Computed values

Al3AsSe3 (space group R3m) was studied in PBEsol, where its formation energy equals -0.06 eV per atom.
GaAl3O6 (space group R-3) (R-3 order with 12% unlike pairs) was studied in revTPSS (remark: doubtful: it includes the strain energy of another functional's geometry), where its formation energy equals -2.79 eV per atom.